First-principles data

Hf4Ni2AsP (space group Pm)
functional: DFT (r2SCAN)
per-atom electron population of the occupied As(4p) states: 3.8
band center ε_4p − EF of occupied As states: -4.51 eV
per-atom electron population of the occupied P(3p) states: 3.8
band center ε_3p − EF of occupied P states: -4.64 eV

HfNbIr₂ intermetallic (space group #123)
functional: DFT (r2SCAN)
per-atom electron population of the occupied Hf(5d) states: 3.0
band center ε_5d − EF of occupied Hf states: -3.42 eV
per-atom electron population of the occupied Nb(4d) states: 4.2
band center ε_4d − EF of occupied Nb states: -2.79 eV
per-atom electron population of the occupied Ir(5d) states: 7.9
band center ε_5d − EF of occupied Ir states: -3.40 eV